| crystal | space group | system | functional | remark | result |
|---|---|---|---|---|---|
| Ba₂O₉SrTi₃ | P3m1 | +0.75% equibiaxial strain in (001) | MACE-MPA-0 (machine-learned potential) | doubtful: the cells may differ in a second way, such as a distortion that only some of them made, so their differences needn't come from the stated change | strain energy 0.950 meV per atom; mean in-plane stress (negative in compression) 1.926 GPa |
| MgO₂Sn | - | isolated sheet, biaxial in-plane strain ε = -1% | DFT (LDA) | doubtful: it relaxed to a cell whose proportions differ from the given one's by over 8% | strain energy 1.430 meV per atom; avg. in-plane σ2D (tension > 0) -1.812 N/m |
| W3MoS2Se6 | P3m1 | -1% uniaxial strain along [1-100] | PBE+D3(BJ) | - | strain energy 1.275 meV per atom; uniaxial normal stress (compression negative) -2.058 GPa |
| Mg₂O₃Zn | P3̄m1 | -1.6% equibiaxial strain in (0001) | DFT-PBEsol | - | strain energy 5.984 meV per atom; mean in-plane stress (negative in compression) -6.343 GPa |
| Au | Fm-3m | +1.6% biaxial strain in the (001) plane | EAM (force field) | - | strain energy 1.610 meV per atom; mean in-plane stress (negative in compression) 0.714 GPa |
| ZrTiSn2S8 | C2/m | -3.6% biaxial strain in the (001) plane | DFT-PBEsol | - | strain energy 20.30 meV per atom; mean in-plane stress (negative in compression) -4.115 GPa |
| Mo₂N₃Zr | P6₃22 | +2.4% equibiaxial strain in (112̄0) | DFT (LDA) | doubtful | strain energy 21.02 meV per atom |
| LaO₃Y | P3m1 | +3% equibiaxial strain in (0001) | DFT-PBE | - | strain energy 19.34 meV per atom; mean in-plane stress (negative in compression) 6.519 GPa |